Computed values

At the r²SCAN level, neutral lithium in an interstitial position (Li_{i}) in ordered Rb1.5K0.5NaBi (P3m1) (32-site supercell) shows a largest displacement of a host atom of 1.940 Å.
According to r²SCAN, a neutral Si vacancy (3-fold site) in Si5C3 (I-42m) (40-atom cell) has a largest displacement of a host atom of 1.958 Å.
At the r²SCAN level, neutral lithium in an interstitial position (Li_{i}) in Cl5 Co1 Cs3 (I4/mcm) (36-site supercell) shows a largest displacement of a host atom of 0.807 Å.
At the r²SCAN level, neutral boron in an interstitial position (B_{i}) in Co7 Ge2 Pd1 Si2 (Pm) (24-site supercell) shows a largest displacement of a host atom of 0.418 Å.
According to HSE06, neutral lithium in an interstitial position (Li_{i}) in Cr2 F8 Mn1 Zn1 (C2/m) (24-site supercell) (remark: not the ground state) has a largest displacement of a host atom of 2.538 Å.
At the r²SCAN level, a neutral Hg interstitial in Cd2HgZn3S6 (Pm) (24-atom cell) shows a largest displacement of a host atom of 1.809 Å.
According to r²SCAN, a neutral Ag interstitial in AgBiOSe (P4/nmm) (32-atom cell) has a largest displacement of a host atom of 1.608 Å.
According to r²SCAN, neutral carbon in an interstitial position (C_{i}) in Ni1 S8 Zr4 (C2/m) (26-site supercell) has a largest displacement of a host atom of 0.469 Å.
According to r²SCAN, neutral xenon in an interstitial position (Xe_{i}) in C2 Ta1 Ti3 (R-3m) (24-site supercell) has a largest displacement of a host atom of 0.361 Å.
At the r²SCAN level, neutral hydrogen in an interstitial position (H_{i}) in Ge1 Hf1 Pt1 (P31m) (27-site supercell) shows a largest displacement of a host atom of 0.165 Å.
According to PBEsol, neutral boron in an interstitial position (B_{i}) in Pd7 V5 (C2/m) (36-site supercell) has a largest displacement of a host atom of 0.189 Å.
According to r2SCAN+rVV10, a neutral rhenium interstitial (Re_{i}) in ordered ReSe0.5Te1.5 (P-1) (36-site supercell) has a largest displacement of a host atom of 0.840 Å.
According to r²SCAN, neutral oxygen in an interstitial position (O_{i}) in Mg2 Rh3 W1 (P4/mmm) (24-site supercell) has a largest displacement of a host atom of 0.386 Å.
According to r²SCAN, a neutral oxygen interstitial (O_{i}) in Au1 O2 Y1 (P63/mmc) (32-site supercell) has a largest displacement of a host atom of 0.423 Å.
At the r²SCAN level, a neutral bromine interstitial (Br_{i}) in cesium diiodobromide (Pnma) (32-site supercell) shows a largest displacement of a host atom of 0.433 Å.
According to r²SCAN, a neutral germanium interstitial (Ge_{i}) in Ca5 Ge3 (I4/mcm) (32-site supercell) has a largest displacement of a host atom of 0.817 Å.
According to HSE06, a neutral lithium interstitial (Li_{i}) in lithium indium pyrophosphate (P21) (44-site supercell) has a largest displacement of a host atom of 0.613 Å.
At the r²SCAN level, a neutral Pb vacancy (site 2 of 3) in Pb3Sn3SSe5 (P3m1) (36-atom cell) (remark: doubtful: the cells may differ in a second way, such as a distortion that only some of them made, so their differences needn't come from the stated change) shows a largest displacement of a host atom of 0.285 Å.
At the r²SCAN level, neutral hydrogen in an interstitial position (H_{i}) in Cu1 Pt2 Y1 (P4/mmm) (32-site supercell) shows a largest displacement of a host atom of 0.150 Å.
At the r²SCAN level, a neutral silicon interstitial (Si_{i}) in Ca1 Si3 Zn4 (P4/mmm) (32-site supercell) shows a largest displacement of a host atom of 0.332 Å.
According to r²SCAN, a neutral F interstitial in ZnSnO3 (R32) (40-atom cell) has a largest displacement of a host atom of 0.275 Å.
According to r²SCAN, a neutral lanthanum interstitial (La_{i}) in Au1 La2 Rh2 (P4/mbm) (30-site supercell) has a largest displacement of a host atom of 0.998 Å.
According to r²SCAN, a neutral O interstitial in Li6PO5Br (F-43m) (52-atom cell) has a largest displacement of a host atom of 0.152 Å.
At the HSE06 level, a neutral oxygen vacancy (V_{O}) (site 4 of 4) in Ge2 O7 Sc1 Y1 (C2) (33-site supercell) shows a largest displacement of a host atom of 0.270 Å.
At the r²SCAN level, a neutral Zn interstitial in CdZnSe2 (C2) (36-atom cell) shows a largest displacement of a host atom of 0.188 Å.
At the PBEsol level, neutral hydrogen in an interstitial position (H_{i}) in yttrium selenide fluoride (Pnma) (24-site supercell) shows a largest displacement of a host atom of 0.243 Å.
According to r²SCAN, a neutral C interstitial in Cu3Sn (I4/mmm) (32-atom cell) has a largest displacement of a host atom of 0.351 Å.
At the r²SCAN level, a neutral tin interstitial (Sn_{i}) in N1 Sc6 Sn2 (Fm-3m) (36-site supercell) shows a largest displacement of a host atom of 1.290 Å.
According to r²SCAN, a neutral yttrium interstitial (Y_{i}) in C1 N1 Se2 Y4 (P2/m) (32-site supercell) has a largest displacement of a host atom of 0.547 Å.
According to r²SCAN, a neutral phosphorus interstitial (P_{i}) in ordered Ga0.75Al0.25P0.75Sb0.25 (Pmm2) (32-site supercell) has a largest displacement of a host atom of 0.693 Å.
At the HSE06 level, a neutral selenium interstitial (Se_{i}) in ordered Ba0.5Sr0.5SeO3 (R-3) (30-site supercell) shows a largest displacement of a host atom of 0.426 Å.
According to r²SCAN, neutral hydrogen in an interstitial position (H_{i}) in cobalt cyanamide (P63/mmc) (32-site supercell) has a largest displacement of a host atom of 0.861 Å.